DFT results

compound & space group & functional & result & experiment \\
\hline
Np$_2$CoSb$_3$ & #99 & r²SCAN & D$_{calc}$ 9.70 g/cm³; energy relative to competing phases 68 meV per atom; atomisation energy per atom 4.12 eV atom⁻¹; density of states at the Fermi level 0.55 per eV per atom & - \\
Ba$_2$CuO$_2$I & #166 & r²SCAN+rVV10 & D$_{calc}$ 5.03 g/cm³; energy relative to competing phases 8 meV per atom; atomisation energy per atom 4.78 eV atom⁻¹ & - \\
BeZnAl$_6$As$_8$ & #156 & r²SCAN & D$_{calc}$ 3.93 g/cm³; energy relative to competing phases 90 meV per atom; atomisation energy per atom 3.55 eV atom⁻¹; density of states at the Fermi level 0.32 per eV per atom & - \\
LaCu2Ge2 & I4/mmm & r²SCAN+rVV10 & D$_{calc}$ 7.65 g/cm³; energy relative to competing phases -58 meV per atom; atomisation energy per atom 4.74 eV atom⁻¹; density of states at the Fermi level 0.28 per eV per atom & - \\
RaBeSe$_2$ & #12 & r²SCAN+rVV10 & D$_{calc}$ 6.17 g/cm³; energy relative to competing phases 54 meV per atom; atomisation energy per atom 4.28 eV atom⁻¹ & - \\
TlCdAsS₃ & Pmn2₁, No. 31 & r²SCAN+rVV10 & D$_{calc}$ 5.00 g/cm³; energy relative to competing phases 38 meV per atom; atomisation energy per atom 3.11 eV atom⁻¹ & - \\
LaTh$_3$N$_5$ & #160 & r²SCAN & D$_{calc}$ 9.56 g/cm³; energy relative to competing phases 1 meV per atom; atomisation energy per atom 6.83 eV atom⁻¹ & - \\
SrCu & #194 & r²SCAN+rVV10 & D$_{calc}$ 4.10 g/cm³; energy relative to competing phases -25 meV per atom; atomisation energy per atom 3.09 eV atom⁻¹; density of states at the Fermi level 0.50 per eV per atom & - \\
Cs$_2$Pt$_3$CdTl$_4$ & #166 & r²SCAN & D$_{calc}$ 9.74 g/cm³; energy relative to competing phases -32 meV per atom; atomisation energy per atom 3.07 eV atom⁻¹; density of states at the Fermi level 0.27 per eV per atom & - \\
Th$_2$Rh$_2$Pb & #127 & r²SCAN & D$_{calc}$ 12.50 g/cm³; energy relative to competing phases -29 meV per atom; atomisation energy per atom 5.99 eV atom⁻¹; density of states at the Fermi level 0.61 per eV per atom & - \\
caesium sulphide (Cs$_2$S) & #164 & r²SCAN+rVV10 & D$_{calc}$ 3.75 g/cm³; atomisation energy per atom 2.69 eV atom⁻¹ & Cs2S (Pnma): density = 4.19 g/cm³ (direct density measurement), cohesive energy = 191 kcal/mol (298 K) \\
BePtF$_6$ & #148 & r²SCAN & D$_{calc}$ 6.48 g/cm³; energy relative to competing phases 52 meV per atom; atomisation energy per atom 4.01 eV atom⁻¹ & - \\
Ca2AlF7 & C2/m & r²SCAN+rVV10 & D$_{calc}$ 3.15 g/cm³; energy relative to competing phases 34 meV per atom; atomisation energy per atom 5.54 eV atom⁻¹ & - \\
Mg$_3$O$_2$(OH)$_2$ & #166 & r²SCAN & D$_{calc}$ 3.02 g/cm³; energy relative to competing phases 15 meV per atom; atomisation energy per atom 4.70 eV atom⁻¹ & - \\
ThOs2Si2 & I4/mmm & r²SCAN & D$_{calc}$ 12.75 g/cm³; energy relative to competing phases -146 meV per atom; atomisation energy per atom 7.13 eV atom⁻¹; density of states at the Fermi level 0.49 per eV per atom & - \\
La$_2$Pt & #62 & r²SCAN & D$_{calc}$ 8.20 g/cm³; energy relative to competing phases 75 meV per atom; atomisation energy per atom 5.36 eV atom⁻¹; density of states at the Fermi level 0.85 per eV per atom & - \\